First-principles data

[DFT-r2SCAN] CoNiIn6 (Pmn21): mixing energy relative to CoIn₃ and NiIn₃ in the P42/mnm structure = 1.458 meV atom⁻¹